Calculated properties

With RPBE//r2SCAN+rVV10, we obtain for the etch step SF6(g) → 2 F (each on 2 Ru) + SF4 (on 1 Ru), where the SF4 is held only through its F, with no bond from its S to the surface (SF6 breaking its S-F bond) on clean Ru(10-10) (A = 0.92 nm² per surface cell) (remark: not checked against measurements; its electronic state is in doubt; r2SCAN+rVV10's magnetism here may be an artefact) an activation barrier (from the adsorbed state) of 0.05 eV, a transition-state energy (relative to the separated reactants) of 0.31 eV, a reverse barrier of 2.79 eV and an overall barrier (largest rise from any state to a later one) of 0.31 eV.

With HSE06-D3(BJ)//r2SCAN+rVV10 with a ωB97M-V cluster correction, we obtain for the reaction O-H* + O-SiH(NMe2)2* → (O)2SiH(NMe2)* + HNMe2 (later ligand exchange; following O-H* + SiH(NMe2)3 → O-SiH(NMe2)2* + HNMe2; the grafted Si is bonded to one O of the surface) on Si(100)-(2×1), with one OH and one H on each dimer, and every OH on the same side of the row (1.18 nm² cell) (remark: r2SCAN+rVV10 missed its lab check on barriers; may be largely strain) an activation barrier of 0.93 eV and a reverse barrier (from the adsorbed products) of 0.96 eV.

Calculations on aqueous [Hf(C7H5O2)(OH)3(H2O)2] (distorted pentagonal bipyramidal, singlet, ligand bound by 2 carboxyl O; ligand, in any protonation state: benzoate) with ωB97M-V/SMD//B3LYP-D4 with no outer waters yield an intrinsic atomic orbital charge on Hf of 1.71 e, an intrinsic atomic orbital charge on the benzoate ligand of -0.57 e, a mean intrinsic atomic orbital charge per water ligand of 0.18 e, a mean intrinsic atomic orbital charge per hydroxide ligand of -0.50 e and an intrinsic atomic orbital charge on the most positive H of 0.443 e.

Calculations on the reaction Al(CH3)3* → Al(CH3)2* + CH3* on Al/Ni-terminated NiAl(110) precovered with 2.4 acac per nm² (1.64 nm² cell, acac: acetylacetonate) with r2SCAN+rVV10//rev-vdW-DF2 (remark: the same calculation in rev-vdW-DF2 missed its lab check on clean surfaces' barriers) yield a reverse activation barrier from the separately adsorbed products of 0.85 eV.

With HSE06, we obtain for Zn on Ga's site next to a vacancy of P in zinc-blende GaP (F-43m) (charge +1, spin 1/2, about C3v symmetry, nucleus: P with 4 Ga at 2.32 to 2.39 Å, 2.32 Å from the atom with the most spin, mean of 6 alike) (remark: this charge is never the stable one) a net spin on the atom (in its Voronoi cell) of 0.013 electrons, a net p spin on the atom (in its PAW sphere) of 0.003 electrons and a net d spin on the atom (in its PAW sphere) of 0.002 electrons.

With PBE0-D3(BJ)/SMD//B3LYP-D4 with 12 explicit outer waters, we obtain for [TiF(OH)3(H2O)2](aq) + e⁻ ⇌ [TiF(OH)3(H2O)2]⁻(aq) (remark: the method's mean absolute error on like measurements is 0.19 V) a standard reduction potential vs SHE of -0.73 V.

Calculations on O on F's site next to Y on Ca's site in CaF2 (Fm-3m) (charge 0, C3v symmetry, atom: the defect's O, with 1 Y, 3 Ca and 6 F as neighbours) with r2SCAN yield a single-atom (Einstein) wavenumber (stiffest axis, with all other atoms held) of 519 cm-1, a single-atom (Einstein) wavenumber (middle axis, with all other atoms held) of 387 cm-1 and a single-atom (Einstein) wavenumber (softest axis, with all other atoms held) of 385 cm-1.

With rev-vdW-DF2, we obtain for MoOCl on Mo3Si(110) with Si termination and an O precoverage of 11.8 per nm² (lateral cell area: 1.35 nm²) (remark: the surface itself rearranges; the layer rearranges into a higher form than its reference, and a lower one may exist; the layer has a lower arrangement that the search missed) a net Bader charge on the adsorbate of -0.72 e, a work function change on adsorption of 0.12 eV and a highest harmonic wavenumber of the adsorbate of 656 cm-1.

Calculations on HNMe2 adsorbed on Ge(100)-(2×1), with one SH and one H on each dimer, and every SH on the same side of the row (intact molecule, surface coverage 0.78 nm^-2) with r2SCAN+rVV10 (remark: at best metastable, as a reacted form is lower in r2SCAN+rVV10) yield a shortest nonbonded distance from adsorbate N to surface H of 2.45 Å.

Calculations on the gas-phase protolysis Si(CH3)2(OCH3)2 + CH3OH → Si(CH3)(OCH3)3 + CH4 with transition-state theory with Eckart tunneling on ωB97M-V//ωB97X-D3(BJ) (remark: this method missed its lab check on rates) yield a log10 of the rate constant in cm³ molecule⁻¹ s⁻¹ (100 °C, high-pressure limit) of -38.1, a log10 of the rate constant in cm³ molecule⁻¹ s⁻¹ (200 °C, high-pressure limit) of -33.3, a log10 of the rate constant in cm³ molecule⁻¹ s⁻¹ (300 °C, high-pressure limit) of -30.1 and a log10 of the rate constant in cm³ molecule⁻¹ s⁻¹ (400 °C, high-pressure limit) of -27.8.

With RPBE on rescaled r2SCAN geometries, we obtain for Cl hopping between interstitial positions in Al3Ni2 (P-3m1) (remark: not checked against measurements; the lowest interstitial has a host atom off its site, which may take a high barrier to reach; in the undisturbed crystal it would dissolve less, bind to vacancies much more strongly and perhaps move faster; the barrier for three-dimensional diffusion is at rougher settings; one hop wasn't confirmed by a DFT saddle, so a barrier may be higher; reaching this path from the most stable site may cost more) a migration barrier for diffusion in three dimensions (without zero-point energy) of 3.22 eV and a migration barrier for diffusion in three dimensions (with zero-point energy from r2SCAN) of 3.21 eV.

With r2SCAN+rVV10, we obtain for an O atom (bonded to S; accepting an H bond from O) of intact adsorbed SOCl2 on hydroxylated (-111) face of monoclinic-phase HfO2 bearing 2.3 terminal and 2.3 bridging OH groups per square nanometer (adsorbed at an areal density of 0.76/nm²) (remark: partly dissociated, with a bond stretched by over 18%; at best metastable, as a reacted form is lower) a bond length O-S of 1.45 Å, a hydrogen-bond length from H to its acceptor (accepted from O) of 1.72 Å and a height above the adsorbate-free surface's top heavy atom of 1.7 Å.

With PBEsol on HSE06 geometries, we obtain for Si on P's site in zinc-blende InP (F-43m) (charge 0, spin 1/2, about Cs symmetry, nucleus: Si with 4 In at 2.55 to 2.65 Å, part of the defect and with the most spin) (remark: sensitive to the k-mesh) a net spin on the atom (in its Voronoi cell) of 0.154 electrons.

Calculations on the Ge–C complex (Ge_{Al}–C_{Al}) in α-Al2O3 (R-3c) (energetically preferred configuration in each charge state) with r2SCAN (remark: not checked against measurements) yield a lowest principal value of the elastic dipole (positive if it expands the crystal) (charge +2, Fermi level at the valence band top) of -4.1 eV, a middle principal value of the elastic dipole (positive if it expands the crystal) (charge +2, Fermi level at the valence band top) of -4.1 eV and a highest principal value of the elastic dipole (positive if it expands the crystal) (charge +2, Fermi level at the valence band top) of 22.8 eV.

With ωB97X-D3(BJ), we obtain for the gas-phase ligand-exchange TS for CoCl2 + Si2H6 → CoHCl + SiH3SiH2Cl (quartet surface) a Si-Cl distance (forming bond) of 2.28 Å and a Si-Cl Mayer bond order (forming bond) of 0.72.

Calculations on the reaction Rh(MeCp)(chd)* → Rh(cyclo[C(CH2)CHCHCHCH])(chd)* + H* on Rh(211) precovered with 7.9 O per nm² (1.78 nm² cell, chd: 1,3-cyclohexadiene) with rev-vdW-DF2 (remark: this method missed its lab check on clean surfaces' barriers; the layer rearranges into a higher form than its reference, and a lower one may exist; an adsorbate's ring lies on the surface, and has nearly left its metal) yield an activation barrier from the adsorbed reactant of 0.59 eV.

Calculations on Be on C's site next to S on C's site in C (Fd-3m) (charge -1, spin 1/2, about Cs symmetry, nucleus: C with 4 C at 1.51 to 1.56 Å, 2.96 Å from the atom with the most spin, mean of 2 alike) with HSE06 yield an isotropic ¹³C hyperfine coupling a of 31.1 MHz, an axial ¹³C hyperfine coupling b (A∥ = a + 2b) of 0.77 MHz, a net spin on the atom (in its Voronoi cell) of 0.008 electrons, a net s spin on the atom (in its PAW sphere) of 0.004 electrons and a net p spin on the atom (in its PAW sphere) of 0.002 electrons.

Calculations on an N atom (in C11H24N3Zr; bonded to H, 2 C and Zr; donating an H bond to O) of reacted ZrCp(NMe2)3 (turned into C11H24N3Zr (with H from the slab, on O)) on amorphous SiO2 with 4.1 OH per nm² (coverage 0.69 per nm²) with r2SCAN ΔSCF on r2SCAN+rVV10 geometries (remark: not checked against measurements; one small patch, and a learned potential made the glass; the surface is metastable, as it has a lower form; other products may be lower) yield a core-level N 1s binding-energy shift (relative to N bonded to 2 C and Zr in gaseous ZrCp(NMe2)3, a mean over 3 such atoms) of 2.01 eV, an initial-state part of the N 1s shift (relative to N bonded to 2 C and Zr in gaseous ZrCp(NMe2)3, a mean over 3 such atoms) of 1.90 eV and a final-state (screening) part of the N 1s shift (relative to N bonded to 2 C and Zr in gaseous ZrCp(NMe2)3, a mean over 3 such atoms) of 0.11 eV.

With HSE06+D3(BJ)//r2SCAN+rVV10, we obtain for a single Ta adatom on bare MgO(100) (remark: the same calculation in r2SCAN+rVV10 missed its lab check on metal adatoms; functionals disagree on its spin) an adsorption energy from the free atom (negative if bound) of -2.092 eV.

With ωB97M-V/SMD//B3LYP-D4, we obtain for H3PO4-assisted hydrolysis of the Si–N bond in the silicon nitride cluster model Si(OH)3-NH2 in aqueous solution (plus 3 explicit H2O, etchant conc. 1 M, proceeding associatively) (remark: this method missed its lab check; another of the molecules may react from a side branch more easily; ωB97M-V's Si-N barriers are far below those from measured etch rates) a gas-phase electronic part of the Gibbs energy barrier at 25 °C of 132.3 kJ/mol, a continuum solvation part of the Gibbs energy barrier at 25 °C of -106.5 kJ/mol, a zero-point part of the Gibbs energy barrier at 25 °C of 3.7 kJ/mol, a thermal enthalpy part of the Gibbs energy barrier at 25 °C of -1.9 kJ/mol and an entropic (-TΔS) part of the Gibbs energy barrier at 25 °C of 3.8 kJ/mol.

With r2SCAN, we obtain for the vacancy–S complex (Vac_{N}–S_{N}) in WC-type NTa (at the lowest point of the migration energy curve) (remark: not checked against measurements) a local moment on the solute of 0.0 μB and a change in the total moment from the defect of 1.5 μB.

Calculations on an O atom (bonded to 2 In, 1 Ga and 1 Zn; 2.88 Å from the defect) at an O vacancy holding one H (charge -1; as H on metal; the missing O was bonded to 2 In and 2 Zn; nearest metals Zn at 1.8 Å, Zn at 1.9 Å, In at 2.4 Å, In at 3.1 Å and Zn at 3.5 Å) in In-Ga-Zn oxide (amorphous, 2:1:3 metal atomic ratio) with r2SCAN (remark: such values missed their lab check; a learned potential made the glass; the structure isn't a minimum in HSE06; it may ionize in a larger cell; metals trap two of the electrons, and in HSE06 such forms are almost never as stable as charge +1) yield a quadrupole coupling C_Q of ¹⁷O of 2.21 MHz and a field-gradient asymmetry η of 0.39.

With r2SCAN+rVV10, we obtain for P replacing Al at the coincidence-site interface joining the (110) face of NiAl to a graphene bilayer (one solute in every 1.04 nm², 9:20 surface cells coincident, 30° twist, graphene lattice strained by 0.8% and -1.2%) (remark: not checked against measurements; an idealized interface, with no sites tried inside the graphene) a free-surface segregation energy from a substitutional site in bulk NiAl (negative if bound) (solute on the NiAl fracture surface) of -1.09 eV.

Calculations on Ga-site Hf near the a-Al2O3/a-InGa3Zn2O8 interface (at a depth of 0.2 Å in amorphous InGa3Zn2O8 from interface 1, 4-fold coordinated by O) with HSE06 (remark: one site in one model; shallow levels aren't counted) yield a stable charge across the gap of amorphous InGa3Zn2O8 of 1 e.

With r2SCAN, we obtain for the recoil ejection of H from the surface of initially bare Cu(111), then modified (added H: 13.7 per nm²) (kick along the outward normal to the H atom, which has 3 H-Cu bonds to the surface and is outermost, 0.66 nm² cell at 0 K) (remark: this method missed its lab check on differences between elements' cohesive energies) a frozen-atom removal energy (to take neutral H far away with every atom frozen) of 2.68 eV.

Calculations on the reactant adduct in the vapor-phase ligand-exchange step Mo(CH3)2F4 + Al(CH3)3 → Mo(CH3)3F3 + Al(CH3)2F (spin multiplicity 1) with r2SCAN-D4//ωB97X-D3(BJ) (remark: not checked against measurements) yield an enthalpy at 298 K relative to the separated reactants of -58.1 kJ/mol.

Calculations on a Cl atom (in Cl3Si; bonded to Si, and to Pd of the surface) of reacted Si2Cl6 (split into Cl3Si (on Pd), 2 × Cl (on Pd) and ClSi (on Pd)) on bare Pd(111) (coverage 0.95 per nm²) with PBEsol ΔSCF on r2SCAN+rVV10 geometries (remark: not checked against measurements; other products may be lower) yield a core-level Cl 2p3/2 binding-energy shift (relative to Cl bonded to Si in gaseous Si2Cl6, after adding the adsorbate-free surface's work function) of -2.79 eV.

Calculations on a Si antisite on the C site (Si_{C}) in 3C-CSi (F-43m) (total magnetic moment 1 μB for q = +1 and 0 μB for q = 0) with HSE06 + one-dimensional multiphonon theory (remark: the carrier changes its orbital on the way; from an extrapolated curve; such values missed their lab check badly, and real capture can be far faster) yield a direct multiphonon capture cross-section at 300 K (hole capture at charge 0) of 2.1e-14 cm², a direct multiphonon capture cross-section at 150 K (hole capture at charge 0) of 3e-14 cm², a direct multiphonon capture cross-section at 450 K (hole capture at charge 0) of 1.6e-14 cm², a direct multiphonon capture coefficient at 300 K (hole capture at charge 0) of 1.8e-07 cm³/s and an activation energy of the capture cross-section near 300 K (hole capture at charge 0) of -0.02 eV.

With ωB97M-V//r2SCAN+rVV10, we obtain for the reaction Al* + 3 F* + pyridine(g) → Al vacancy + AlF3(py)(g) (py = pyridine) at a top Al atom (originally bonded to 6 F) on α-AlF3(01-12), six-coordinated site (A = 1.92 nm² per surface cell) (remark: not checked against measurements) an overall reaction energy per atom removed of 3.59 eV.

With r2SCAN+rVV10//rev-vdW-DF2, we obtain for Cl loss from AlCl3* to give AlCl2* and Cl* on the Al-terminated (110) facet of Al3Ti already carrying 17.9 Ti adatoms per nm² (lateral cell area: 1.4 nm²) (remark: the same calculation in rev-vdW-DF2 missed its lab check on clean surfaces' barriers; the surface itself rearranges; may include the slab's own magnetism; the program warned about an electronic state; an adsorbed state may be short-lived; it may split as it lands) an activation barrier from the adsorbed reactant of 0.13 eV.

With r2SCAN, we obtain for substitutional Se on the O site (Se_{O}) in monoclinic Ga2O3 (q = +2, 3-fold coordinated O site, host O–Ga bond lengths 1.84–1.94 Å) (remark: such values missed their lab check, which had only other elements) an initial-state Ga 2p binding-energy shift from the perfect crystal (one atom 2.4 Å from the defect's centre, the lower in value of 2 sorts there) of 0.93 eV, an initial-state Ga 2p binding-energy shift from the perfect crystal (one atom 2.4 Å from the defect's centre, the higher in value of 2 sorts there) of 1.26 eV, an initial-state Ga 2p binding-energy shift from the perfect crystal (one atom 2.7 Å from the defect's centre) of 1.14 eV, an initial-state Ga 2p binding-energy shift from the perfect crystal (one atom 3.0 Å from the defect's centre) of 1.02 eV, an initial-state Ga 2p binding-energy shift from the perfect crystal (one atom 3.1 Å from the defect's centre, the lower in value of 2 sorts there) of 0.70 eV and an initial-state Ga 2p binding-energy shift from the perfect crystal (one atom 3.1 Å from the defect's centre, the higher in value of 2 sorts there) of 1.01 eV.

With HSE06-D3//r2SCAN+rVV10, we obtain for clean monoclinic ZrO2(-111) substrate after HfI4 adsorption (intact molecule, surface coverage 0.75 nm^-2) (remark: not checked against measurements) an adsorption energy (negative if bound) of -4.57 eV.